DFT results

## SI2O6 (C2/c), oxygen vacancy, 8f lattice site located at 0.22, 0.49, 0.14
r2SCAN+rVV10 with HSE06 band edges results
ZPL energy for hole capture by the -1 charge state: 2.10 eV
lattice relaxation energy for hole capture by the -1 charge state: 0.99 eV
avg. phonon energy (h⁺ capture at q = -1): 42 meV
classical barrier ΔEb for non-radiative hole capture in the -1 charge state: 0.31 eV
PL peak position for radiative hole capture by the -1 charge state: 1.11 eV
emission linewidth at 300 K for hole capture by the -1 charge state: 0.59 eV

## zinc-blende Si0.5Ge0.5, defect pair of a germanium vacancy and a silicon vacancy, alloy with ordered site occupancy
r2SCAN results
remark: v_Ge–v_Si can rearrange into a lower defect; v_Ge(-2) can rearrange into a lower defect
binding energy Eb (energy released on pairing) for V(Ge)^{2-} + V(Si)^{-} -> (V(Ge)–V(Si))^{3-}: 1.52 eV

## Hf4C3N (R-3m), (10-11) face, terminated by half a layer of N, with Hf beneath
r2SCAN results
isotropic part of the surface stress tensor (positive for tension): -2.3 N/m

## LuNbO4 (P2/c), self-trapped electron
r2SCAN results
polaron self-trapping energy: 0.54 eV
level position below the CBM: 1.36 eV
strain energy of the distorted lattice: 0.82 eV
barrier height for site-to-site hopping: 0.17 eV

## wurtzite AlN (P6_3mc), Br(i) migration, -1 charge state
r2SCAN results
remark: r2SCAN's barrier changed by +0.30 eV from the smaller supercell to the larger, so it may not be converged in the cell's size
energy barrier for migration within the (0 0 1) plane: 1.24 eV
migration barrier ΔEm in all three dimensions (upper limit): 2.02 eV

## BaGe2O5 (Cmce), interstitial Ba
r2SCAN with HSE06 band edges results
(2+/+) double donor level above the valence band: 2.37 eV
(2+/+) double donor level below the conduction band: 1.54 eV
(+/0) donor level above the valence band: 2.88 eV
(+/0) donor level below the conduction band: 1.03 eV

## rhombohedral AlF3, chlorine-on-fluorine substitution
HSE06 results
remark: further charges may be stable
ZPL (e⁻ capture at q = +1): 8.22 eV
Franck-Condon shift dFC for capture of an electron by a center of charge +1: 1.78 eV
mean phonon energy of the q → q − 1 electron-capture transition with q = +1: 62 meV
lower-bound Huang-Rhys factor for capture of an electron by the defect with charge +1: 28.5
classical barrier for nonradiative electron capture in the +1 charge state: 5.82 eV
emission peak energy for radiative electron capture in charge state +1: 6.44 eV

## BiMg2O2(PO4) (Cmcm), (221) face, O-terminated, with O beneath, from the bulk band edges
HSE06 results
ionization energy: 7.83 eV

## Cs2Na3TlO4 (P2_1/c), (011) face, O-terminated, with Na beneath, from the bulk band edges
HSE06 results
electron affinity χ: 1.04 eV

## wurtzite GaN (P63mc), Fe on Ga's site next to Sc on Ga's site
HSE06 results
remark: shallow levels aren't counted
highest stable charge state: 1 e
q_min (most negative stable charge): -1 e

## RbCdCl3 (Pnma), Tm on Cd's site
r2SCAN+rVV10 with HSE06 band edges results
remark: further charges may be stable; 4f levels left out
(+/0) donor level above the valence band: 3.99 eV
(+/0) donor level below the conduction band: 1.13 eV

## GdRu2Ge2 (I4/mmm), (001) surface, ending in half a plane of Gd over Ge
r2SCAN results
magnetic moment within the atomic spheres of the uppermost Gd atoms: 7.09 μB